ωB97M-V//ωB97X-D3(BJ) predicts that gaseous PbF3 (name: lead trifluoride) has a F 2p character of the vertically ionized orbital of 47 %, a Pb 6s character of the vertically ionized orbital of 38 %, a Pb 6p character of the vertically ionized orbital of 11 % and a r_rms (ionized orbital, vertical ionization) of 1.8 Å. LC-ωPBE-D3(BJ)/SMD//B3LYP-D4 predicts that the aqueous cleavage of the Si-H bond of Si(SiH3)2(OH)-H (a cluster model of silicon) by water (3 further explicit waters, in pure water, associative path) (remark: this method missed its lab check) has a Gibbs energy change ΔG for forming the prereaction complex from the separated reactants at 25 °C of 10.4 kJ mol⁻¹, a Gibbs free energy of the intermediate (adduct) relative to the separated reactants at 25 °C of 97.7 kJ mol⁻¹, a Gibbs free energy of TS2 (Si–H bond cleavage with H transfer) relative to the separated reactants at 25 °C of 100.5 kJ mol⁻¹ and a G(product complex) − G(separated reactants) at 25 °C of -56.6 kJ mol⁻¹. r2SCAN meta-GGA gives an O atom (neighbours Ga at 1.80 Å (which has 3 O), Zn at 1.94 Å (5 O), In at 2.11 Å (6 O); 2.75 Å from the defect) at an O vacancy (charge +1; the missing O was bonded to 1 In, 1 Ga and 2 Zn; nearest metals Ga at 1.8 Å, Zn at 2.1 Å, In at 2.3 Å, Zn at 2.7 Å and Ga at 3.5 Å) in amorphous InGaZnO4 quenched at 270 K/ps (remark: not checked against measurements; a learned potential made the glass; it may ionize in a larger cell; this form is never the stable one in HSE06) a ¹⁷O isotropic hyperfine coupling constant of -45.7 MHz, a principal value of A(¹⁷O) with the smallest magnitude of -31.0 MHz, an intermediate-magnitude principal value of the ¹⁷O hyperfine tensor of -31.1 MHz and a principal ¹⁷O hyperfine coupling constant of largest magnitude of -75.1 MHz. PBE0-D3(BJ) on r²SCAN+rVV10 geometries gives the reaction Si-C + H2O → Si-OH + H-C of one molecule with one Si-C bond in a-SiCN:H (39 at.% H, Si36N22C28H54) (at one 1.91 Å bond picked for a low transition state, with the attacked Si bonded to 1 N and 3 C, and the leaving C to 4 Si at angles of 99°, 102° and 108° to the bond) (remark: the glass is a bond-switching model; the highest of 3 saddles) a theoretical HOMO–LUMO gap of the transition-state cell at Γ of 5.17 eV. vdW-DF2 gives MoCl5 adsorbed on Co(0001) bearing a monolayer H overlayer in fcc hollows (coverage 1.19 per nm², intact) (remark: not checked against measurements; partly dissociated, with a bond stretched by over 18%) an E_ads (negative for stable adsorption) of -0.29 eV. optB88-vdW//rev-vdW-DF2 gives the reaction H2* → 2 H* on Rh(111) precovered with 13.9 H per nm² (1.01 nm² cell) (remark: the same calculation in rev-vdW-DF2 missed its lab check on clean surfaces' barriers; the saddle is mainly another motion than the bond's breaking) an activation barrier relative to the adsorbed reactant of 0.00 eV, a reverse activation energy relative to the separately adsorbed products of 0.71 eV, a saddle-point energy with respect to the gaseous reactant of -0.10 eV and a TS energy shift, covered minus clean surface, gas-referenced of 0.25 eV. rev-vdW-DF2//r²SCAN+rVV10 gives the reaction SiMe2(NMe2)2 → C6H17N2Si* + H* (by C-H scission, with the H going to the surface's N; SiMe2(NMe2)2 = bis(dimethylamino)dimethylsilane) on clean TiN (100) facet (1.16 nm² cell) (remark: not checked against measurements) an adsorbed-product state energy with respect to the isolated reactants of 0.04 eV. HSE06 ΔSCF on r²SCAN+rVV10 geometries predicts that a Br atom (in Br3Hf; bonded to Hf; accepting an H bond from O; one of 3 alike) of the adsorbed product of the step O-H* + HfBr4 → O-HfBr3* + HBr on α-cristobalite SiO2(101) with 4.9 single silanols per nm² (coverage 0.61 per nm²) (remark: not checked against measurements; the product may have lower forms) has a Br 3d5/2 core-level shift (CLS) from the line of Br bound to Hf in gas-phase HfBr4 of -1.16 eV. r²SCAN-D4//ωB97X-D3(BJ) gives the gas-phase dissociative electron attachment e⁻ + SnMeBr → SnMe⁻ + Br (remark: not checked against measurements) a 0 K thermochemical limit for the reaction of 2.47 eV. r²SCAN+rVV10 predicts that w-ZnO containing uncompensated V_O at 6.25% of the O sites (stress-free, Zn48O45 cell) has an average Bader charge of Zn of 1.21 e and an average Bader charge of O of -1.29 e. r²SCAN+rVV10 gives the etch step *RuCl + *Cl → RuCl2(g) (the Ru is an adatom, and takes Cl from the terrace) on Ru(0001) with 6.0×10¹⁴ cm⁻² Cl adsorbed on the terrace (1.01 nm² cell) (remark: the open-shell product is less sure) a ZPE(separated products) − ZPE(reactants) of -0.04 eV. CCSD(T)//ωB97X-D3(BJ) gives the gas-phase dissociative ionization e⁻ + RuO2F2 → RuO2F⁺ + F + 2 e⁻ (remark: not checked against measurements; some of this molecule's thresholds have a large triples correction; a ground state's spin is unsure; spin-contaminated) a 0 K thermochemical limit for the reaction of 14.10 eV. harmonic transition-state theory on rev-vdW-DF2 gives the reaction Ir(MeCp)(chd)* → Ir(cyclo[C(CH2)CHCHCHCH])(chd)* + H* on Ir(111) precovered with 7.4 O per nm² (1.61 nm² cell, chd: 1,3-cyclohexadiene) (remark: this method missed its lab check on clean surfaces' barriers; an adsorbed state may be short-lived; the barrier may be too high, as the path starts above the reactants' lowest state; may be too fast, as any rise to the separated fragments isn't counted) a log10 of the forward rate constant in s⁻¹ at 200 °C of 1.6, a log10 of the forward rate constant in s⁻¹ at 300 °C of 3.6 and a log10 of the forward rate constant in s⁻¹ at 400 °C of 5.0. HSE06 ΔSCF on r²SCAN geometries gives a Ga atom (neighbours O at 1.82, 1.82, 1.84 and 1.93 Å; nearest metal Zn at 2.80 Å) in In-Ga-Zn oxide (amorphous, 3:1:2 metal atomic ratio) (defect-free, quenched sample 2) (remark: not checked against measurements; a learned potential made the glass) a Ga 2p XPS binding energy shift vs. the mean over Ga atoms in the defect-free film of -0.20 eV. r²SCAN + transition-state theory with a kT/h prefactor predicts that a near-interface Ga dangling bond backed by three As, HfO2 on GaAs(110) (1.0 Å into the GaAs from interface 2, the lower (110) face of GaAs against HfO2, total charge 0, reaction: Ga• + H2 → Ga-H + H) (remark: one path at one site in one model; the released atom ends up bonded, not free; not checked against measurements) has a log10(kf/s⁻¹) with zero-point energy correction at 125 °C of 7.7, a log10(kf/s⁻¹) with zero-point energy correction at 400 °C of 10.1, a log10 k_−1 (k_−1 in s⁻¹, reverse step, ZPE-corrected) at 125 °C of 7.1 and a log10 k_−1 (k_−1 in s⁻¹, reverse step, ZPE-corrected) at 400 °C of 9.7. B2GP-PLYP-D3(BJ)//ωB97X-D3(BJ) predicts that the gas-phase dissociative electron attachment e⁻ + InMe(SH) → In(SH) + CH3⁻ (remark: not checked against measurements) has a 0 K thermochemical limit for the reaction of 0.77 eV.